Calculations on AlSiS (C2/m) with r2SCAN+rVV10 yield an atomic volume of 21.4 Å³/atom.

Calculations on Ga₂SbS₄ (I4/m) (+2.4% biaxial strain parallel to (001)) with r2SCAN yield an atomic volume of 25.0 Å³/atom.

With Stillinger-Weber (force field), we obtain for Cd2Hg4Se3S3 (P1) an atomic volume of 26.5 Å³/atom.

With BLYP, we obtain for Ca₃Cu₂O₅ (Immm) an atomic volume of 12.9 Å³/atom.

With PBEsol, we obtain for Mg3ZnO4 (P4/mmm) (-4.5% uniaxial strain along [100]) an atomic volume of 9.2 Å³/atom.

Calculations on TiSnO₄ (I-4m2) with SCAN+rVV10 yield an atomic volume of 12.6 Å³/atom.

With r2SCAN, we obtain for MoRhPt (I4mm) an atomic volume of 14.7 Å³/atom.

With PET-OMAD-S (machine-learned potential), we obtain for ZrNiSi4 (R-3m) an atomic volume of 15.4 Å³/atom.